Simulation summary

When H substituting for P in GaAl3P4 (P-43m) (atomically ordered alloy) is calculated with DD-RSH-CAM, the distance from the H atom to its nearest neighbour, Al (charge -2) is 1.70 Å and the displacement of the H atom from the lattice site (charge -2) is 1.69 Å.